Simulation summary

With HSE, we obtain for a Si dangling bond (backed by two Si and one Ge, a centre of the Pb family) near the interface of SiO2 on Si0.75Ge0.25(001) with the in-plane lattice parameter of the Si0.75Ge0.25 fixed to that of Si (0.9 Å into the Si0.75Ge0.25 from interface 1, total charge 0, reaction: Si-F + H2O → Si-OH + HF) (remark: one path at one site in one model; not checked against measurements) an E(TS) w.r.t. isolated passivated site (q = 0) + gas-phase H2O of 1.08 eV and an E_FS relative to isolated neutral passivated site + H2O(g) of 0.11 eV.